Formula  System  Theory  Remark  Sheet deformation energy [eV]
single Mn adatom on free-standing monolayer h-BN with an H-terminated six-atom ring vacancy (6 rim atoms, one H each)  at the transition state for passing through  r²SCAN+rVV10  -  1.56
single Y atom on a freestanding h-BN sheet, one layer thick, with a divacancy  at the transition state for passing through  r²SCAN+rVV10  -  2.55
one Re adatom on a free-standing one-layer h-BN sheet with a single B vacancy whose 3 rim atoms are O in place of the host atoms  at the transition state for passing through  r²SCAN+rVV10  the top is a crossing of two electronic states  5.77
one Y atom on free-standing pristine monolayer 1H-WS2  at the transition state for passing through  r²SCAN+rVV10  -  9.67
Cu/1H-MoSe$_2$ monolayer with one upper-face Se monovacancy (one Cu atom, no substrate)  at the transition state for passing through  r²SCAN+rVV10  -  2.54
lone Nb atom on a substrate-free h-BN monolayer having a single vacancy at an B site  at the transition state for passing through  r²SCAN+rVV10  -  1.30
one Cu atom on free-standing monolayer 1H-MoS2 with one S vacancy in the upper face, at 2% biaxial tension  at the transition state for passing through  r²SCAN+rVV10  -  4.25
In adatom on a free-standing GaS monolayer containing a single top-layer S vacancy  at the transition state for passing through  r²SCAN+rVV10  -  4.92